DFT results

| Formula | Symmetry | System | Method | Remark | Result |
|---|---|---|---|---|---|
| MoTa3 | #139 | (100) surface plane, t_film = 4.6 Å | LDA | doubtful: it includes the strain energy of another functional's geometry | surface energy 3.0 J/m^2 |
| Ba2AgO6I | R-3 | Te substituting for I, 1 in 4 | r2SCAN | doubtful | total spin moment per cell 0.407 μB; maximum atom-resolved spin moment 0.102 μB |
| Pb2MgS3 | #164 | (10-10) surface plane, t_film = 13.8 Å | PBEsol | - | ionization energy 4.7 eV |
| CoYSi | #129 | (100) surface plane, t_film = 5.9 Å | BEEF-vdW | doubtful: it includes the strain energy of another functional's geometry | surface energy 1.7 J/m^2 |